crystal & symmetry & system & method & remark & result \\
\hline
BiVO₄(010) surface & Pbcn & 17.8 Å film & HSE06 & - & average nearest-neighbor distance ⟨d_NN⟩ 1.797 Å; slab thickness between the outermost nuclei 16.63 Å; separation of the closest pair of atoms 1.630 Å \\
Zr4HfWPd2Si8 & Cm & - & SevenNet-0 (machine-learned potential) & doubtful: it relaxed to a cell whose proportions differ from the given one's by over 8% & B_0 146 GPa \\
Pd3AuZn4 & P4/mmm & (110) surface, 4.1 Å film & r2SCAN & doubtful & DOS within ~0.2 eV of E_F 0.309 states/eV per atom \\
CsV2S2O & P4/mmm & Fe substituting for V, 1 in 8 & HSE06 & - & net μ_spin per cell 0.995 μ_B; maximum atom-resolved spin moment 3.441 μ_B \\
Hf2Zr4Pt3AuNi2Al6 & Cm & - & HSEsol & - & calculated band gap E_g 0.00 eV \\
BaAuAl₂Ge(100) surface & I4mm & 6.6 Å film & r2SCAN+SOC & - & surface energy γ 0.92 J m-2 \\
BaAu₂Sn & P6₃/mmc & Pb_{Sn} defect, 1 in 8 & BEEF-vdW & doubtful: it includes the strain energy of another functional's geometry & ΔE_sub 0.29 eV \\
VSn₂S₅Se & Cm & ultrathin sheet, 2 layers & vdW-DF & - & DOS within ~0.2 eV of E_F 0.292 states/eV per atom; spin polarization P close to the Fermi level 84.65 %; maximum atom-resolved spin moment 1.134 μ_B \\